Computed values

PW91 run on Au2PbSnO4 (P-3m1), at 2.5 GPa finished: density of states within about 0.2 eV of the Fermi level = 0.356 states/eV per atom
PBE run on trigonal Ti2NbN3 (P-3m1) finished: density of states within about 0.2 eV of the Fermi level = 0.457 states/eV per atom
LDA+SOC run on hcp hafnium metal (P63/mmc) finished: density of states within about 0.2 eV of the Fermi level = 0.902 states/eV per atom
PBEsol run on orthorhombic Pb2TeS (Ima2), lattice fixed to that of Hg2TeS finished: density of states within about 0.2 eV of the Fermi level = 0.313 states/eV per atom
PBE run on cubic vanadium monohydride (VH) (Fm-3m), lattice fixed to that of NiH finished: density of states within about 0.2 eV of the Fermi level = 0.701 states/eV per atom, mean Fermi velocity = 3.520 10⁵ m/s
PBE run on hexagonal TiRuC (P-62m), lattice fixed to that of ZrRuC finished: density of states within about 0.2 eV of the Fermi level = 0.703 states/eV per atom
LDA run on Cd4SeTe3 (C2/m) finished: density of states within about 0.2 eV of the Fermi level = 0.412 states/eV per atom
PBEsol run on orthorhombic FeCoPtPd (Pmmm), lattice fixed to that of FeCoPtNi finished: density of states within about 0.2 eV of the Fermi level = 0.648 states/eV per atom, mean Fermi velocity = 4.262 10⁵ m/s, spin polarisation near the Fermi level = -31.90 %, largest spin moment on one atom = 2.853 μB
PBEsol run on orthorhombic FeCoNi (Imm2) finished: density of states within about 0.2 eV of the Fermi level = 1.124 states/eV per atom, mean Fermi velocity = 2.479 10⁵ m/s, spin polarisation near the Fermi level = -66.80 %, largest spin moment on one atom = 2.512 μB
PBEsol run on trigonal tantalum heminitride (Ta2N) (P-3m1) finished: density of states within about 0.2 eV of the Fermi level = 0.368 states/eV per atom, mean Fermi velocity = 6.741 10⁵ m/s
PW91 run on tetragonal BaSrMo2O6 (P4/mmm), -3.6% (001) biaxial strain finished: density of states within about 0.2 eV of the Fermi level = 0.344 states/eV per atom
r2SCAN run on MoRu (P-6m2) finished: density of states within about 0.2 eV of the Fermi level = 0.846 states/eV per atom, mean Fermi velocity = 5.232 10⁵ m/s
PBE run on orthorhombic Ag6ZnSi (Pmm2), +2.25% (001) biaxial strain finished: density of states within about 0.2 eV of the Fermi level = 0.258 states/eV per atom, energy relative to the unstrained cell = 7.127 meV/atom, mean in-plane stress, positive in tension = 2.815 GPa
PBEsol run on WGeSi (Cm), +2.4% uniaxial strain along [100], other dimensions held finished: density of states within about 0.2 eV of the Fermi level = 0.187 states/eV per atom, energy relative to the unstrained cell = 10.88 meV/atom, uniaxial stress, positive in tension = 9.848 GPa
PBE run on TiTe2, sheet, +2.4% biaxial strain in its plane finished: density of states within about 0.2 eV of the Fermi level = 0.437 states/eV per atom, energy relative to the unstrained cell = 7.284 meV/atom, mean in-plane stress, positive in tension = 1.243 N/m
r2SCAN run on trigonal Hf2MoN3 (P-3m1), +2.4% (0001) biaxial strain finished: density of states within about 0.2 eV of the Fermi level = 0.483 states/eV per atom, mean in-plane stress, positive in tension = 7.328 GPa
LDA run on orthorhombic titanium monoaluminide (TiAl) (Cmcm) finished: density of states within about 0.2 eV of the Fermi level = 0.792 states/eV per atom, mean Fermi velocity = 3.198 10⁵ m/s
PBE run on CoZn2Te3 (Imm2) finished: density of states within about 0.2 eV of the Fermi level = 0.346 states/eV per atom, spin polarisation near the Fermi level = -14.31 %, largest spin moment on one atom = 1.980 μB
PBE run on orthorhombic V3Mn (Cmmm), under uniaxial strain of -1.2% in the [001] direction finished: density of states within about 0.2 eV of the Fermi level = 0.959 states/eV per atom, energy relative to the unstrained cell = 1.224 meV/atom, uniaxial stress, positive in tension = -2.438 GPa
LDA run on InBP2 (P3m1), +3% uniaxial strain along [0001], other dimensions held finished: density of states within about 0.2 eV of the Fermi level = 0.147 states/eV per atom
PBE run on orthorhombic TiW (Cmmm), -1% (001) biaxial strain finished: density of states within about 0.2 eV of the Fermi level = 1.373 states/eV per atom, mean Fermi velocity = 4.161 10⁵ m/s
r2SCAN run on Ni2In-type MnNiGe, under uniaxial strain of +3% in the [1-100] direction finished: density of states within about 0.2 eV of the Fermi level = 0.559 states/eV per atom, spin polarisation near the Fermi level = -43.98 %, largest spin moment on one atom = 3.624 μB
PBE run on MnP-type platinum monogermanide, +1% (001) biaxial strain, out-of-plane dimension fixed finished: density of states within about 0.2 eV of the Fermi level = 0.280 states/eV per atom, energy relative to the unstrained cell = 3.422 meV/atom, mean in-plane stress, positive in tension = 3.058 GPa
vdW-DF-cx run on monoclinic Pd2GeSi (P21) finished: density of states within about 0.2 eV of the Fermi level = 0.291 states/eV per atom